Compound	Case	Functional	Remark	Result
reaction Al(EtCp)(CH3)2* → Al(EtCp)(CH3)* + CH3* on Al/Ru-terminated RuAl(110)	-	rev-vdW-DF2	this method puts whole depositions too far uphill; an adsorbate's ring lies on the surface, and has nearly left its metal	reaction energy (each species adsorbed separately) -0.16 eV
the reaction cyclo[CH(O)CHCHCHCHCH]* → CHCHCHCHCHCHO* on Rh(100)	-	optB88-vdW//rev-vdW-DF2	not checked against measurements	reaction energy (each species adsorbed separately) -0.32 eV
AlH₃(ads) → AlH₂(ads) + H(ads) on Al/Cu-terminated θ-CuAl₂(101)	-	r2SCAN+rVV10//rev-vdW-DF2	this method puts whole depositions too far uphill	reaction energy (each species adsorbed separately) -0.24 eV
reaction Ir(C2H4)2(Cp)* → Ir(C2H4)2* + (Cp)* on Ir(211)	-	rev-vdW-DF2	this method puts whole depositions too far uphill; an adsorbate's ring lies on the surface, and has nearly left its metal	reaction energy (each species adsorbed separately) -0.82 eV
surface dissociation step CH₃CH₂CH₂CH* + * → CH₃CH₂CH₂C* + H* on Co/Si-terminated CoSi₂(110)	-	RPBE//rev-vdW-DF2	not checked against measurements	reaction energy (each species adsorbed separately) 0.29 eV
the reaction HCHO* → CH2* + O* on Mo(110) precovered with 2.9 (CH3)3CN per nm²	1.75 nm² cell	optB88-vdW//rev-vdW-DF2	not checked against measurements	reaction energy (each species adsorbed separately) -1.75 eV
Ge(111) with a single hydrogen atom chemisorbed on each first-layer germanium atom	etch step (*Ge)SiHF2 + HF(g) + H2O(g) → *GeH + H2O(g) + SiHF3(g) (HF breaking the last Si-Ge back bond, with H2O as the proton's relay), computational cell spanning 1.25 nm² in the surface plane	r2SCAN+rVV10	not checked against measurements; other bonds change too	reaction energy (from the separated reactants to the separated products) -1.30 eV; reaction energy (from the separated reactants to the adsorbed products, before desorption) -1.68 eV; desorption energy of both gaseous products 0.38 eV
Zr(CH₃)* → Zr(CH₂)* + H* on the Al-terminated D0₂₃ ZrAl₃(110) surface	-	optB88-vdW//rev-vdW-DF2	this method puts whole depositions too far uphill	reaction energy (each species adsorbed separately) 0.19 eV